| Formula | Symmetry | Case | Method | Remark | Result |
|---|---|---|---|---|---|
| single ruthenium atom adsorbed on the aluminum-terminated (111) face of RuAl in the CsCl structure | - | ideal cut, lowest-energy termination | r²SCAN | this method missed its lab check on pure metals' adatoms; uses lower magnetic states in which it wasn't relaxed; this ideal face wouldn't be stable in equilibrium | diffusion barrier Em 1.15 eV; diffusion activation energy Q = E_f + Em, stoichiometric crystal at 300 °C 1.44 eV |
| diffusion of the interstitial Al along the Σ3 (112)[1-10] symmetric tilt grain boundary in rock-salt TiN | - | - | PBEsol | not checked against measurements; a path might leave an antisite behind | migration energy along [111̄] 5.60 eV; minimum migration barrier over directions, relative to the bulk value 0.47 eV; migration barrier in the easiest direction minus the bulk's, plus the segregation energy -7.02 eV |
| cubic PtAl intermetallic | P2₁3 | Pt_Al–V_Al defect complex | r²SCAN | this method missed its lab check on diffusion in compounds | migration barrier Em 1.23 eV; activation energy for diffusion (formation + migration), stoichiometric crystal at 300 °C 4.09 eV |
| diffusion of the Si vacancy along the Σ5 (310)[001] symmetric tilt grain boundary in fluorite NiSi2 | - | - | r²SCAN | not checked against measurements | migration energy along [001] 1.06 eV; migration energy along [13̄0] 0.91 eV; minimum migration barrier over directions, relative to the bulk value -0.48 eV; migration barrier in the easiest direction minus the bulk's, plus the segregation energy -0.13 eV |